{"formula": "tetragonal ScZr4Zn5", "sg": "P4/mmm", "xc": "v2-sregTM", "density of states N(E) averaged over approximately E_F ± 0.4 eV [states/eV per atom]": 0.653}
{"formula": "tetragonal MgAu6Ge", "sg": "P4/mmm", "case": "As(Ge) defect, on 1 of 4 sublattice sites", "xc": "GGA-PBEsol", "density of states N(E) averaged over approximately E_F ± 0.4 eV [states/eV per atom]": 0.338}
{"formula": "TiTaRuCo", "sg": "Pmmm", "case": "W substituting for Ta, 1 in 8", "xc": "GGA-PBEsol", "density of states N(E) averaged over approximately E_F ± 0.4 eV [states/eV per atom]": 0.869, "electron spin polarization in an energy window around E_F [%]": 8.87, "total magnetization of the cell [μ_B]": 12.56, "largest on-site spin moment [μ_B]": 1.290}
{"formula": "orthorhombic Zr2MoSi6", "sg": "C222", "case": "Mo(Si)^{×} defect (next to 1 Mo, 5 Si and 4 Zr), supercell of 36 atoms", "xc": "GGA-PBEsol", "density of states N(E) averaged over approximately E_F ± 0.4 eV [states/eV per atom]": 0.372}
{"formula": "orthorhombic Ni2MoGe3", "sg": "Pmc21", "case": "Bi(Ge) defect (next to 4 Mo and 2 Ni), on 1 of 12 sublattice sites", "xc": "MS1", "density of states N(E) averaged over approximately E_F ± 0.4 eV [states/eV per atom]": 0.342}
{"formula": "cubic AgCuAl6", "sg": "Fm-3m", "case": "v(Cu)^{×} defect, supercell of 32 atoms", "xc": "r²SCAN", "remark": "doubtful", "density of states N(E) averaged over approximately E_F ± 0.4 eV [states/eV per atom]": 0.372}
{"formula": "triclinic CaAl3Ge", "sg": "P1", "case": "Al(Ge)^{×} defect, supercell of 25 atoms", "xc": "optB88-vdW", "density of states N(E) averaged over approximately E_F ± 0.4 eV [states/eV per atom]": 0.402}
{"formula": "monoclinic HfPtSi", "sg": "P21/m", "xc": "r2SCAN+SOC", "density of states N(E) averaged over approximately E_F ± 0.4 eV [states/eV per atom]": 0.251}
{"formula": "tetragonal W4CoCuAl10", "sg": "P4/mmm", "case": "Mo(W) defect (next to 8 Al and 4 Co), Mo doping level: 25%", "xc": "GGA-PBEsol", "density of states N(E) averaged over approximately E_F ± 0.4 eV [states/eV per atom]": 0.374, "electron spin polarization in an energy window around E_F [%]": -37.86, "total magnetization of the cell [μ_B]": 1.545, "largest on-site spin moment [μ_B]": 1.264}
{"formula": "tetragonal La2Rh4AuAs3", "sg": "P-4m2", "xc": "WC", "remark": "doubtful: the average over energy may be far from the value at the Fermi level itself, and can even change the other way", "density of states N(E) averaged over approximately E_F ± 0.4 eV [states/eV per atom]": 0.612}
{"formula": "orthorhombic Ti3AuN", "sg": "Cmcm", "case": "C(N) defect, on 1 of 6 sublattice sites", "xc": "GGA-PBEsol", "density of states N(E) averaged over approximately E_F ± 0.4 eV [states/eV per atom]": 0.759}
{"formula": "tetragonal LiZr3", "sg": "I4/mmm", "xc": "r²SCAN", "density of states N(E) averaged over approximately E_F ± 0.4 eV [states/eV per atom]": 1.038}
{"formula": "tetragonal FeSi2", "sg": "P4/mmm", "xc": "SCAN", "density of states N(E) averaged over approximately E_F ± 0.4 eV [states/eV per atom]": 0.379}
{"formula": "tetragonal MnPdNiGa", "sg": "I-4m2", "case": "Si(Ga) defect, Si doping level: 20%", "xc": "LDA", "density of states N(E) averaged over approximately E_F ± 0.4 eV [states/eV per atom]": 0.624, "electron spin polarization in an energy window around E_F [%]": -26.74, "total magnetization of the cell [μ_B]": 20.17, "largest on-site spin moment [μ_B]": 3.379}
{"formula": "AlB2-type ScB2", "case": "Mo(Sc) defect, on 1 of 18 sublattice sites", "xc": "HSE", "density of states N(E) averaged over approximately E_F ± 0.4 eV [states/eV per atom]": 0.202}
{"formula": "tetragonal V2CrMn", "sg": "P4/mmm", "case": "Mo(Cr) defect, on 1 of 8 sublattice sites", "xc": "r²SCAN", "density of states N(E) averaged over approximately E_F ± 0.4 eV [states/eV per atom]": 0.611}
{"formula": "monoclinic SrYZn2Ga2", "sg": "C2/m", "xc": "r2SCAN+SOC", "density of states N(E) averaged over approximately E_F ± 0.4 eV [states/eV per atom]": 0.345}
{"formula": "tetragonal Ta4Ir4Al7Pb", "sg": "I4/mmm", "case": "mid pair", "xc": "HSE", "density of states N(E) averaged over approximately E_F ± 0.4 eV [states/eV per atom]": 0.254}
{"formula": "tetragonal MgGa8", "sg": "I4/mmm", "xc": "HSE", "density of states N(E) averaged over approximately E_F ± 0.4 eV [states/eV per atom]": 0.355}
{"formula": "tetragonal CuIn", "sg": "I4/m", "xc": "r2SCAN+SOC", "density of states N(E) averaged over approximately E_F ± 0.4 eV [states/eV per atom]": 0.344}
{"formula": "TiFeCuAl", "sg": "F-43m", "case": "neutral Cu-on-Fe antisite, 32-atom cell", "xc": "r²SCAN", "density of states N(E) averaged over approximately E_F ± 0.4 eV [states/eV per atom]": 0.721}
{"formula": "tetragonal Sc2AgGa2", "sg": "P4/mbm", "xc": "HSE", "density of states N(E) averaged over approximately E_F ± 0.4 eV [states/eV per atom]": 0.481}
{"formula": "cubic NbFe", "sg": "Pm-3m", "xc": "GGA-PBEsol", "density of states N(E) averaged over approximately E_F ± 0.4 eV [states/eV per atom]": 0.965, "electron spin polarization in an energy window around E_F [%]": 49.71, "largest on-site spin moment [μ_B]": 1.165}
{"formula": "tetragonal Sc4BiSb2", "sg": "I-42d", "xc": "OFR2", "density of states N(E) averaged over approximately E_F ± 0.4 eV [states/eV per atom]": 0.993}
{"formula": "hexagonal Zr5Si4", "sg": "P63/mcm", "case": "v(Zr)^{×} defect (7-fold site), supercell of 36 atoms", "xc": "HISS", "density of states N(E) averaged over approximately E_F ± 0.4 eV [states/eV per atom]": 0.416}
{"formula": "Ti3Bi", "sg": "Pm-3n", "case": "neutral Bi vacancy, 32-atom cell", "xc": "LDA", "density of states N(E) averaged over approximately E_F ± 0.4 eV [states/eV per atom]": 1.653}
{"formula": "tetragonal TiCoAgAl", "sg": "P4mm", "xc": "LDA", "density of states N(E) averaged over approximately E_F ± 0.4 eV [states/eV per atom]": 0.879}
{"formula": "orthorhombic Mg2La3Pt2AuIn", "sg": "Amm2", "case": "Mg(In)^{×} defect, supercell of 36 atoms", "xc": "r²SCAN", "density of states N(E) averaged over approximately E_F ± 0.4 eV [states/eV per atom]": 0.670}
{"formula": "tetragonal Ba3MgAg2", "sg": "P4/mmm", "xc": "MS-PBEl", "density of states N(E) averaged over approximately E_F ± 0.4 eV [states/eV per atom]": 0.880}
{"formula": "tetragonal HfZr4TiN6", "sg": "P4mm", "case": "Se(N) defect (site 6 of 6), on 1 of 24 sublattice sites", "xc": "HSE12s", "density of states N(E) averaged over approximately E_F ± 0.4 eV [states/eV per atom]": 0.300}
{"formula": "MoNi7", "sg": "P-6m2", "xc": "r²SCAN", "density of states N(E) averaged over approximately E_F ± 0.4 eV [states/eV per atom]": 1.380}
{"formula": "tetragonal Sc5P4O", "sg": "I4", "xc": "GGA-PBEsol", "density of states N(E) averaged over approximately E_F ± 0.4 eV [states/eV per atom]": 0.215}